Calculated properties

Compound	Case	Method	Remark	Mean Cu-Al nearest-neighbour distance for bonds between added atoms and the substrate [angstrom]	Mean Cu-O nearest-neighbour distance for bonds between added atoms and the substrate [angstrom]
fcc Cu(100) capped with a thin melt-quenched Al₂O₃ layer	49×10¹⁴ atoms/cm² in the layer, 2-sample average, 102 Å² lateral cell	r²SCAN	a learned potential made the layer	2.77	2.13